Compound & Case & Theory & Remark & Result \\
\hline
interstitial Cl near the interface of HfO2/SiO2 on Si(001) (model 2) & 1.7 Å into the amorphous SiO2 from interface 4, the lower (001) face of Si against SiO2, bonded to 1 Si at charge +1, bonded to 1 Hf + 1 Si at charge -1 & TASK & one site in one model; its rebonding leaves an atom further out short of a bond; its depth differs with its charge; the same calculation in HSE06 missed its lab check & transition level above valence band of Si (0/-1) 0.85 eV \\
near-interface V_O in a Hf0.5Zr0.5O2/SiO2/Si(001) heterostructure & 0.6 Å into the amorphous SiO2 from interface 2, the first interface of SiO2 with Hf0.5Zr0.5O2, at a site bonded to 2 Si & DFT-r2SCAN & one site in one model; one charge is only metastable; not converged with the cell's size; the same calculation in HSE06 missed its lab check & transition level above valence band of Si (+2/0) -0.55 eV \\
H interstitial near the interfaces of ZrO2 on SiO2 on Si(001) & interface 2, first SiO2/ZrO2 contact, site 0.7 Å inside a-SiO2, coordinated by 1 O at q = +1, by 2 Zr at q = -1 & TASK & one site in one model; its depth differs with its charge; the same calculation in HSE06 missed its lab check & transition level above valence band of Si (+1/-1) 0.16 eV \\
nitrogen vacancy (V_N) in the vicinity of the Si3N4/Si(111) interface & within a-Si3N4, 3.6 Å beyond interface 2, first shell of 3 Si & DFT-HSE06 & one site in one model; one charge is only metastable; includes a wider rearrangement of the stack; the carrier is trapped on other atoms nearby; its rebonding leaves an atom further out short of a bond; not converged with the cell's size; this method missed its lab check & transition level above valence band of Si (+1/0) 1.42 eV; transition level below conduction band of Si (+1/0) -0.30 eV \\
P on Si's site with added H near the interface of Si4O5N2 on Si(001) & 1.0 Å into the Si from interface 1 & DFT-HSE06 & one site in one model; a metastable level; this method missed its lab check & transition level above valence band of Si (+2/+1) 0.35 eV \\
O vacancy with added 2 H near the interface of SiO2 on Si(001) (model 2) & 0.8 angstroms inside the silicon from interface 1 & HISS & one site in one model; one charge is only metastable; the same calculation in HSE06 missed its lab check & transition level above valence band of Si (+2/0) -0.45 eV; transition level above valence band of Si (+1/0) -1.31 eV; transition level above valence band of Si (0/-1) 3.45 eV; transition level above valence band of Si (0/-2) 2.46 eV; transition level above valence band of Si (-1/-2) 1.46 eV \\
silicon vacancy close to the Si(001)/HfO2 interface & 1.6 Å into the Si from interface 2, the lower (001) face of Si against HfO2, at a site bonded to 4 Si & DFT-r2SCAN & one site in one model; the defect moves or rebonds away from this site; includes a wider rearrangement of the stack; not converged with the cell's size; the same calculation in HSE06 missed its lab check & transition level above valence band of Si (+2/+1) 0.13 eV \\
substitutional As at the Si of a dangling bond backed by two N and one O, close to the interface between a Si2N2O overlayer and Si(001) & at a depth of 3.4 Å in amorphous Si2N2O from interface 2 & DFT-HSE06 & one site in one model; one charge is only metastable; this method missed its lab check & transition level above valence band of Si (0/-1) 2.19 eV \\